Formula	System	Theory	Remark	Result
amorphous In-Ga-Zn oxide (In:Ga:Zn = 1:2:1)	Ga atom (bonded to 4 O at 1.80 to 1.88 Å), defect-free, quenched sample 1	HSE06 on r2SCAN geometries	such values missed their lab check; a learned potential made the glass	C_Q(⁷¹Ga) 19.2 MHz
amorphous Ga2O3	Ga atom (bonded to 4 O; 3.77 Å from the defect) at an O vacancy holding one H (charge +1; as H on metal; the missing O was bonded to 3 Ga; nearest metals Ga at 1.7 Å, Ga at 1.9 Å, Ga at 2.5 Å, Ga at 3.1 Å and Ga at 3.5 Å)	LAK on r2SCAN geometries	such values missed their lab check; a learned potential made the glass	C_Q(⁷¹Ga) -5.3 MHz
InGaZnO4 (amorphous)	Ga atom (bonded to 5 O; 2.54 Å from the defect) at interstitial H (charge -1; as a hydroxyl; nearest metals Ga at 2.5 Å, In at 2.6 Å, Zn at 2.8 Å, Zn at 2.9 Å and In at 3.1 Å)	HSE06 on r2SCAN geometries	such values missed their lab check; a learned potential made the glass; it may ionize in a larger cell; metals trap two of the electrons, and in HSE06 such forms are almost never as stable as charge +1	C_Q(⁷¹Ga) -19.3 MHz
amorphous In-Ga-Zn oxide (In:Ga:Zn = 2:1:1)	Ga atom (with a share of the trapped electrons; neighbours O at 1.86 and 1.90 Å; H at 1.99 Å; nearest metal Ga at 2.48 Å; 1.99 Å from the defect) at an O vacancy holding one H (charge -1; as H on metal; the missing O was bonded to 1 In, 1 Ga and 1 Zn; nearest metals Zn at 1.9 Å, In at 2.2 Å, Ga at 2.4 Å, Ga at 3.0 Å and Ga at 3.4 Å)	LAK on r2SCAN geometries	such values missed their lab check; a learned potential made the glass; metals trap two of the electrons, and in HSE06 such forms are almost never as stable as charge +1; includes a lasting rearrangement of the glass	C_Q(⁷¹Ga) 39.8 MHz; η (EFG) 0.83